DFT results

crystal  symmetry  system  functional  remark  E_form (EF at midgap) [eV]
LaCuS2  P21/c  interstitial La, in the growth that favours it most  r²SCAN with HSE06 band edges  -  4.24
tetragonal Mg2HgZnS4  #121  Al on the Zn site, at the allowed chemical potentials that minimize its formation energy  r²SCAN with HSE06 band edges  further charges may be stable  -0.35
zincospiroffite (Zn2Te3O8)  -  Al on the Zn site, at the allowed chemical potentials that minimize its formation energy  r²SCAN with HSE06 band edges  further charges may be stable  0.38
Ga4Sb3As  P-43m  As vacancy, in the growth that favours it most  r²SCAN+rVV10 with HSE06 band edges  further charges may be stable  2.87
rocksalt aluminium nitride  -  missing Al atom, at the allowed chemical potentials that minimize its formation energy  r²SCAN with HSE06 band edges  further charges may be stable  0.36
monoclinic InSbSe  #6  H in an interstitial position, at the allowed chemical potentials that minimize its formation energy  r²SCAN+rVV10 with HSE06 band edges  -  1.62
cubic perovskite potassium trifluoromagnesate  -  S on the F site, at the allowed chemical potentials that minimize its formation energy  r²SCAN with HSE06 band edges  further charges may be stable  3.32
beta-tungstic oxide  #60  Li in an interstitial position, at the allowed chemical potentials that minimize its formation energy  r²SCAN with HSE06 band edges  -  -1.21
KAgO  I4/mmm  Cd on Ag's site, in the growth that favours it most  r²SCAN with HSE06 band edges  -  1.09
rhombohedral ordered CdSe0.2S0.8  #160  missing Se atom, at the allowed chemical potentials that minimize its formation energy  r²SCAN+rVV10 with HSE06 band edges  further charges may be stable  0.84
orthorhombic zirconium tungstate phosphate  -  H in an interstitial position, at the allowed chemical potentials that minimize its formation energy  r²SCAN with HSE06 band edges  -  0.41
orthorhombic Mg2SnS4  #62  Tm on the Mg site, 4c site (0.23, 0.25, 0.5), most favorable growth conditions for this defect  r²SCAN with HSE06 band edges  further charges may be stable  0.14